DFT results

OFR2 gives SbAl₄BAs₆ (P3m1) a density of states within about 0.4 eV of the Fermi level of 0.346 states/eV per atom.
rev-vdW-DF2 predicts that HfW2N3 (P21/m) has a density of states within about 0.4 eV of the Fermi level of 0.290 states/eV per atom.
DFT (r2SCAN) predicts that Ta₄Nb₇ (P1̄) ((001)-plane biaxial strain: -0.5%) has a density of states within about 0.4 eV of the Fermi level of 1.355 states/eV per atom, an energy relative to the unstrained cell of 0.499 meV/atom and a mean in-plane stress, positive in tension of -0.895 GPa.
DFT (PBEsol) predicts that Nb₆MoCo₅ (Immm) has a density of states within about 0.4 eV of the Fermi level of 1.015 states/eV per atom, a spin polarisation near the Fermi level of 4.98 % and a largest spin moment on one atom of 1.343 μB.
r²SCAN+rVV10 predicts that CoNiCl6 (R-3m) (remark: doubtful: the average over energy may be far from the value at the Fermi level itself, and can even change the other way) has a density of states within about 0.4 eV of the Fermi level of 0.447 states/eV per atom.
DFT (PBEsol) predicts that AgGa₆Sn (Cmmm) (chemically ordered, Cmmm) has a density of states within about 0.4 eV of the Fermi level of 0.371 states/eV per atom.
DFT-LDA predicts that Pt₄Ni₃PdAu₄Ga₄ (I4mm) has a density of states within about 0.4 eV of the Fermi level of 0.363 states/eV per atom.
hybrid DFT (HSE06) predicts that MoCoSi (Pnma) has a density of states within about 0.4 eV of the Fermi level of 0.495 states/eV per atom.
DFT (r2SCAN) gives PdAgCuO₄ (Imma) ((001)-plane biaxial strain: +0.5%) a density of states within about 0.4 eV of the Fermi level of 0.440 states/eV per atom, an energy relative to the unstrained cell of 0.177 meV/atom and a mean in-plane stress, positive in tension of 0.656 GPa.
DFT (r2SCAN) predicts that V3Ru2 (C2/c) (on the lattice of V3Co2) has a density of states within about 0.4 eV of the Fermi level of 0.903 states/eV per atom.
DFT (r2SCAN) gives V₂IrCo (R3̄m) (remark: not the ground state) a density of states within about 0.4 eV of the Fermi level of 1.017 states/eV per atom, a spin polarisation near the Fermi level of 22.68 % and a largest spin moment on one atom of 1.731 μB.
DFT (r2SCAN) predicts that PbPd6Bi (Amm2) has a density of states within about 0.4 eV of the Fermi level of 0.425 states/eV per atom and an energy relative to the P4/mmm order of -0.538 meV/atom.
DFT-LDA gives Ni₇Ge₂Si₂ (P3m1) (under 9 GPa pressure) a density of states within about 0.4 eV of the Fermi level of 0.487 states/eV per atom.
r²SCAN-L predicts that MgPt₂Si₂ (Cmcm) has a density of states within about 0.4 eV of the Fermi level of 0.260 states/eV per atom.
DFT (r2SCAN) predicts that Ba6NiAu (P-31c) has a density of states within about 0.4 eV of the Fermi level of 0.910 states/eV per atom.
r²SCAN+D3(BJ) predicts that TiNb₃S₈ (P3̄m1) ((0001)-plane biaxial strain: -1%) has a density of states within about 0.4 eV of the Fermi level of 0.466 states/eV per atom, an energy relative to the unstrained cell of 2.691 meV/atom and a mean in-plane stress, positive in tension of -2.145 GPa.
optB86b-vdW predicts that Au₈Mg₃ (C2/m) has a density of states within about 0.4 eV of the Fermi level of 0.269 states/eV per atom.
DFT (r2SCAN) gives Fe₅B₂Pb (I4/mcm) a density of states within about 0.4 eV of the Fermi level of 0.602 states/eV per atom, a spin polarisation near the Fermi level of -38.51 % and a largest spin moment on one atom of 2.441 μB.
DFT-LDA gives Fe₂Mn (C2/m) a density of states within about 0.4 eV of the Fermi level of 1.131 states/eV per atom and a largest spin moment on one atom of 1.767 μB.
SCAN gives Ru₅Pt₂Si₂Ge₂ (P3m1) (under 20 GPa pressure) a density of states within about 0.4 eV of the Fermi level of 0.541 states/eV per atom.
DFT (r2SCAN) gives TaTiW₂ (Fm3̄m) a density of states within about 0.4 eV of the Fermi level of 1.125 states/eV per atom.
MS-PBEl predicts that SrCaPdNiAs₄ (P1) has a density of states within about 0.4 eV of the Fermi level of 0.369 states/eV per atom.
DFT-LDA gives pyrite lithium superoxide a density of states within about 0.4 eV of the Fermi level of 1.169 states/eV per atom.
DFT (r2SCAN) predicts that Cr₃Nb₄N₇ (R3̄m) (under 6 GPa pressure) (remark: doubtful: two programs disagree under PBEsol) has a density of states within about 0.4 eV of the Fermi level of 0.349 states/eV per atom, a spin polarisation near the Fermi level of 5.92 % and a largest spin moment on one atom of 2.900 μB.
BEEF-vdW gives Co₆TaSi₄ (P6̄m2) a density of states within about 0.4 eV of the Fermi level of 0.750 states/eV per atom.
DFT (PBEsol) predicts that Mn₅Co₆Ga (Cmmm) has a density of states within about 0.4 eV of the Fermi level of 0.731 states/eV per atom, a spin polarisation near the Fermi level of 74.12 %, a shear modulus (Hill average) of 115.7 GPa, a Young's modulus (Hill average) of 297.0 GPa, a largest spin moment on one atom of 2.761 μB and a Poisson's ratio (Hill average) of 0.283.
DFT (r2SCAN) predicts that LaSc₃Co₄Ge₂Si₂ (I4mm) (-3% biaxial (001) strain at constant perpendicular cell length) has a density of states within about 0.4 eV of the Fermi level of 0.539 states/eV per atom, an energy relative to the unstrained cell of 25.37 meV/atom and a mean in-plane stress, positive in tension of -8.863 GPa.
DFT (PBEsol) gives ordered Pd₅Se₀.₅S₃.₅ (P1) a density of states within about 0.4 eV of the Fermi level of 0.425 states/eV per atom.
DFT (PBEsol) predicts that Sc₃Hf₂TaIr₆ (Cmmm) has a density of states within about 0.4 eV of the Fermi level of 0.631 states/eV per atom, a shear modulus (Hill average) of 78.63 GPa, a Young's modulus (Hill average) of 207.7 GPa, a Poisson's ratio (Hill average) of 0.321, a longitudinal speed of sound in a polycrystal of 4.406 km/s and a transverse speed of sound in a polycrystal of 2.264 km/s.
r²SCAN+SOC gives Ti₆MoCu (Cmmm) a density of states within about 0.4 eV of the Fermi level of 1.256 states/eV per atom and an energy relative to the I4/mmm order of 1.487 meV/atom.
DFT-LDA predicts that Sb₃AsP₁₂ (R3m) has a density of states within about 0.4 eV of the Fermi level of 0.209 states/eV per atom.
DFT (r2SCAN) gives BaCaCu₈As₄ (C2/m) (using the BaCaCu₈P₄ cell parameters) a density of states within about 0.4 eV of the Fermi level of 0.335 states/eV per atom.